{"compound": "beta-GaO(OH)", "space_group": "Pmn21", "system": "(010) surface", "method": "DFT (r2SCAN)", "E_surf [J/m²]": 0.71}
{"compound": "Zn3CrN4", "space_group": "Pmn2_1, #31", "system": "(1 1 0) surface, spin-paired calculation", "method": "DFT (r2SCAN)", "E_surf [J/m²]": 1.09}
{"compound": "Li2HgSnSe4", "space_group": "I-42m, #121", "system": "(1 0 3) surface", "method": "DFT (r2SCAN)", "E_surf [J/m²]": 0.44}
{"compound": "orthorhombic NiGe", "space_group": "Pnma", "system": "(111) surface, no spin", "method": "DFT (r2SCAN)", "E_surf [J/m²]": 1.43}
{"compound": "CsCl-type iron rhodium", "system": "(1 1 1) surface", "method": "DFT (r2SCAN)", "E_surf [J/m²]": 2.40}
{"compound": "IrCu3", "space_group": "Pnma, #62", "system": "(1 0 0) surface", "method": "DFT (r2SCAN)", "E_surf [J/m²]": 2.04}
{"compound": "Au2ZnGa2", "space_group": "P6_3/mmc, #194", "system": "(10-11) surface", "method": "DFT (r2SCAN)", "E_surf [J/m²]": 0.77}
{"compound": "δ-AuSn", "space_group": "P6_3/mmc, #194", "system": "(21-30) surface", "method": "DFT (r2SCAN)", "E_surf [J/m²]": 0.68}
{"compound": "RbK2Au3Sb2", "space_group": "R-3m, #166", "system": "(0001) surface", "method": "r²SCAN+rVV10", "remark": "may be polar", "E_surf [J/m²]": 0.46}
{"compound": "Mg6Ni", "space_group": "P-1, #2", "system": "(1 2 2) surface, spin-paired calculation", "method": "DFT (r2SCAN)", "E_surf [J/m²]": 0.84}
{"compound": "Sb2TeS2", "space_group": "C2/m", "system": "(401) surface", "method": "r²SCAN+rVV10", "E_surf [J/m²]": 0.20}
{"compound": "ZrIrZn", "space_group": "Cmcm, #63", "system": "(0 2 1) surface", "method": "DFT (r2SCAN)", "E_surf [J/m²]": 1.83}
{"compound": "Ag2BeSiS4", "space_group": "I-4, #82", "system": "(1 0 0) surface", "method": "DFT (r2SCAN)", "E_surf [J/m²]": 0.61}
{"compound": "CaLaNiFeO6", "space_group": "Pc, #7", "system": "(1 1 1) surface", "method": "DFT (r2SCAN)", "remark": "may be polar", "E_surf [J/m²]": 1.25}
{"compound": "Bi3O2S3", "space_group": "I4/mmm, #139", "system": "(0 0 1) surface", "method": "r²SCAN+rVV10", "E_surf [J/m²]": 0.30}
{"compound": "MnCo5Ga2", "space_group": "I4/mmm, #139", "system": "(0 0 1) surface", "method": "DFT (r2SCAN)", "E_surf [J/m²]": 2.16}